Calculated properties

Calculations on a substrate-free layer, 2.45 nm thick, parallel to the (0001) plane of Ta2N (P-3m1) (15 atomic layers thick, terminated on each side by Ta 1.26 Å above the next N plane before relaxation, current in the [11-20] direction at 300 K) with DFT-r2SCAN (remark: not checked against measurements) yield a G_ball/W of 17.0 G₀/nm, an area-specific ballistic conductance G_bal/A of 0.539 ×10¹⁵ S/m², a ballistic conductance per area normalized to the bulk value of 0.766 and a conductivity relative to bulk at the same constant relaxation time of 0.598. Calculations on the reaction In(OiPr)2* + F* + iPrOH(g) → In(OiPr)3* + HF(g) at a top In atom (originally bonded to 3 O and 3 F) on fluorinated (111)-oriented slab of bixbyite In2O3 with 3.4 × 10¹⁴ fluorine atoms per cm² (A = 1.78 nm² per surface cell) with r2SCAN+rVV10 (remark: not checked against measurements; a state may be metastable) yield a ΔE_rxn for the ligand-uptake step of 0.17 eV. Calculations on an O atom (bonded to 1 In and 2 Ga at 1.86 to 2.25 Å) in amorphous In-Ga-Zn-O (In:Ga:Zn = 2:3:1) (quenched, defect-free, sample ID 7) with DFT-r2SCAN (remark: such values missed their lab check; a learned potential made the glass; the sign means little, as η is near 1) yield a C_Q (e²qQ/h) of ¹⁷O of 4.35 MHz and an asymmetry parameter η of the electric field gradient tensor of 0.98. Calculations on the band of the bend of OH bonded to Si (one mode per cell) at the reacting site after the step Zr-O-H* + Hf(NMe2)4 → Zr-O-Hf(NMe2)3* + HNMe2 (earlier: ZrCl4 binds at O-H and loses Cl as HCl, then H2O replaces the grafted group's Cl with OH, releasing HCl (three times)) on α-cristobalite SiO2(101) surface with 4.9 single silanol groups per nm² (A_cell = 1.6 nm²) with rev-vdW-DF2 (remark: not checked against measurements; the product may have lower forms) yield an IR intensity per cell with the field normal to the surface of 12 km/mol. Calculations on an In atom (bonded to 5 O and 1 H; to 6 O without the defect; 1.94 Å from the defect) at an O vacancy holding one H (charge +1; as H on metal; the missing O was bonded to 3 In; nearest metals In at 1.9 Å, In at 2.1 Å, In at 2.3 Å, In at 3.1 Å and Ga at 3.3 Å) in amorphous In-Ga-Zn oxide (In:Ga:Zn = 2:1:1) with LAK on r2SCAN geometries (remark: such values missed their lab check, which had only other elements; a learned potential made the glass) yield a quadrupole coupling constant C_Q of ¹¹⁵In of -68 MHz. With r2SCAN on HSE06 geometries, we obtain for the vacancy-calcium pair (V_O–Ca_Ga) in beta-Ga2O3 (C2/m) (charge 0, spin 1/2, on the O site with 3 Ga at a mean 1.91 Å and the Ga site with 6 O at a mean 2.00 Å, about C1 symmetry, nucleus: O with 3 Ga at 1.83 to 1.95 Å, 1.83 Å from the atom with the most spin) (remark: this charge is never the stable one; in a test radical the isotropic part was over 25% off the all-electron value) an isotropic hyperfine parameter a for ¹⁷O of -50.8 MHz and an anisotropic ¹⁷O hyperfine coupling constant b (A∥ = a + 2b) of -11.2 MHz. Calculations on interstitial P in Ru2Al3 (I4/mmm) (most stable site, P next to 2 Al and 4 Ru, P taken from PH3 with release of H2) with r2SCAN+rVV10 on rescaled r2SCAN geometries (remark: not checked against measurements) yield a solution energy E_sol excluding zero-point energy of 2.49 eV and a heat of solution with the ZPE correction calculated in r2SCAN of 2.33 eV. Calculations on the vacancy-yttrium pair (V_O–Y_La) in hexagonal La2O3 (P-3m1) (charge +1, spin 1/2, on the O site with 6 La at a mean 2.73 Å, about Cs symmetry, nucleus: La with 6 O at 2.31 to 2.76 Å, 3.89 Å from the atom with the most spin, mean of 2 alike) with r2SCAN on HSE06 geometries (remark: the isotropic part lacks core polarization) yield an isotropic HFCC for lanthanum-139 of 136 MHz and a ¹³⁹La dipolar hyperfine term A_dip (A∥ = A_iso + 2A_dip) of 20.2 MHz. Calculations on polar orthorhombic (Pca21) HfO2 with N on 3.12% of the anion sites and F on 3.12% of the anion sites (stress-free, Hf32O60N2F2 cell, uniform polarization reversal with oxygen crossing the cation planes, through Pbcm) with HSE06 on r2SCAN+rVV10 geometries yield a calculated VBM–CBM gap (at the transition state) of 5.3 eV. With r2SCAN ΔSCF on r2SCAN+rVV10 geometries, we obtain for an O atom (bonded to Mo, and to Ga of the surface) of intact adsorbed MoO2Cl2 on clean In0.5Ga0.5As(110) surface (surface coverage 0.69 nm⁻²) (remark: its lab check passed, but had no case like this; the alloy is an ordered stand-in; less sure, as electrons probably drifted into a level that the hole pulls down) an EB(O 1s) (adsorbate-free surface E_vac = 0, calibrated to one experimental line) of 535.89 eV. With LC-ωPBE-D3(BJ)/SMD//B3LYP-D4, we obtain for the cleavage of the Si–H bond in the silicon cluster model SiH(SiH3)F–H by HF in aqueous solution (explicit solvation by 3 further H2O, 1 mol dm⁻³ etchant, by an associative mechanism) (remark: this method missed its lab check) a Gibbs free energy of the reactant complex relative to the separated reactants at 25 °C of 26.9 kJ mol⁻¹, a ΔG(INT) vs. separated reactants (adduct, 25 °C) of 31.6 kJ mol⁻¹, a G(TS2) − G(separated reactants) for the Si–H bond-breaking and H-transfer step at 25 °C of 61.6 kJ mol⁻¹ and a ΔG(separated reactants → product complex) at 25 °C of -59.0 kJ mol⁻¹. With RPBE on r2SCAN+rVV10 geometries, we obtain for an MFM capacitor at V = 0 (film: Pca21 Hf0.5Zr0.5O2 (001), both electrodes: Mo (110)) (8-cation-layer monodomain film, cation-ordered, biaxially strained by +2%, sharp interfaces, bcc Mo electrodes strained to the film lattice, P referenced to cubic fluorite) (remark: the same calculation in r2SCAN+rVV10 missed its lab check; includes any change in the interface's bonding) a ΔφBn on switching P from pointing toward the electrode to pointing away from it of -0.15 eV. Calculations on the reaction AlCl3* → AlCl2* + Cl* on Al-terminated Al3Ti(110) precovered with 17.1 Al per nm² (1.4 nm² cell) with r2SCAN+rVV10//rev-vdW-DF2 (remark: the same calculation in rev-vdW-DF2 missed its lab check on clean surfaces' barriers; the surface itself rearranges) yield an activation barrier relative to the adsorbed reactant of 0.07 eV. With DFT-r2SCAN, we obtain for the fluorine-sulfur pair (F_i–S_C) in 4H-SiC (P6_3mc) (4H, q = -1, C site (4 × Si at 1.88–1.90 Å)) a net Bader charge of one silicon atom located 1.7 Å from the centre of the defect of 2.74 e, an average Bader charge of 2 Si atoms 2.2 Å from the defect center of 2.69 e, an average Bader charge of 4 C atoms 2.6 Å from the defect center of -2.69 e, an average Bader charge of 2 Si atoms 2.8 Å from the defect center of 2.75 e, a net Bader charge of one silicon atom located 3.1 Å from the centre of the defect of 2.71 e and a net Bader charge of one silicon atom located 3.4 Å from the centre of the defect of 2.09 e. With HSE06 on r2SCAN geometries, we obtain for a Zn atom (bonded to 4 O; 3.99 Å from the defect) at an O vacancy with one H 3.5 Å away (charge -1; as H on metal; the missing O was bonded to 1 In and 3 Zn; the metals nearest to the vacant site are Zn at 1.5 Å, Zn at 2.0 Å, Zn at 2.1 Å, In at 2.1 Å and In at 3.5 Å) in amorphous In-Zn mixed oxide with a molar In-to-Zn ratio of 1:3 (remark: such values missed their lab check; a learned potential made the glass; it may ionize in a larger cell; metals trap two of the electrons, and in HSE06 such forms are almost never as stable as charge +1; the sign means little, as η is near 1) a ⁶⁷Zn quadrupole coupling C_Q (eQV_zz/h) of -12.6 MHz. Calculations on CdTe:Sb (F-43m, N_Sb = 9.0×10²⁰ cm⁻³, 6.25% of Te sites) (regular array of uncharged dopant atoms, r2SCAN+rVV10-optimized cell of the undoped host, spin-orbit effects omitted) with LAK on r2SCAN geometries (remark: not checked against measurements) yield a Fermi level penetration into the valence band (rigid bands of the pure host, same hole density) of 0.197 eV and a rigid-band density of states at the Fermi level of the undoped host at the same hole concentration of 7.2e+21 per eV per cm³.